{"compound": "TiWC", "space_group": "P3m1", "system": "at 10 GPa", "method": "GGA-PBEsol", "unit-cell parameter a [angstrom]": 2.948, "c lattice constant [angstrom]": 4.733, "mass density [g/cc]": 11.36, "average nearest-neighbor distance [angstrom]": 2.084, "shortest W–neighbor distance in the first coordination shell [angstrom]": 2.103, "d_max from W to its first coordination shell [angstrom]": 2.103}
{"compound": "NiAs-type TiAs", "system": "+1.6% biaxial strain parallel to (0001)", "method": "GGA-PBEsol", "unit-cell parameter a [angstrom]": 3.670, "c lattice constant [angstrom]": 5.974, "mass density [g/cc]": 5.853, "average nearest-neighbor distance [angstrom]": 2.592, "shortest As–neighbor distance in the first coordination shell [angstrom]": 2.592, "d_max from As to its first coordination shell [angstrom]": 2.592, "experiment": "unstrained TiAs (β, NiAs type, P63/mmc): a = 3.64, c = 6.15 Å"}
{"compound": "Hf10CrSb5", "space_group": "I422", "method": "GGA-PBE", "enthalpy of formation [eV/atom]": -0.41}
{"compound": "CdMnTe2", "space_group": "Pmmm", "method": "GGA-PBEsol", "remark": "doubtful", "density of states within about 0.4 eV of the Fermi energy [states/eV per atom]": 0.235}
{"compound": "PbMgS2", "space_group": "I4/mcm", "method": "PET-OMAD-S (machine-learned potential)", "V/N [Å³/atom]": 21.1}
{"compound": "ordered In0.125Al0.875N", "space_group": "Pm", "system": "constrained to the GaAl7N8 lattice", "method": "GLLB-SC", "computed band gap [eV]": 4.45}
{"compound": "ordered Al0.5Ga1.5O3", "space_group": "Cm", "method": "PET-MAD-S 1.6+D3(BJ) (machine-learned potential)", "V/N [Å³/atom]": 10.1}
{"compound": "ordered SnS1.25Se0.75", "space_group": "P3m1", "system": "-4.5% biaxial strain parallel to (0001)", "method": "PBE+D3(BJ)", "out-of-plane strain ε_⊥ for the (0001) orientation [%]": 3.234}
{"compound": "TiGeSi", "space_group": "Fdd2", "system": "+1.5% [010] uniaxial strain", "method": "GGA-PBEsol", "unit-cell parameter a [angstrom]": 4.857, "unit-cell parameter b [angstrom]": 8.745, "c lattice constant [angstrom]": 8.350, "mass density [g/cc]": 5.566, "average nearest-neighbor distance [angstrom]": 2.591, "shortest Si–neighbor distance in the first coordination shell [angstrom]": 2.590}
{"compound": "YNiAl", "space_group": "P-62m", "method": "PET-OMat-S (machine-learned potential)", "V/N [Å³/atom]": 18.2}
{"compound": "AgInSn", "space_group": "I4mm", "method": "MACE-MPA-0 (machine-learned potential)", "wavenumber of the lowest-lying optical phonon at the Brillouin zone centre (negative if imaginary) [cm⁻¹]": 38.12}
{"compound": "Pb4SSeTe2", "space_group": "Pmm2", "method": "r²SCAN", "remark": "doubtful: it includes the strain energy of another functional's geometry", "enthalpy of formation [eV/atom]": -0.57}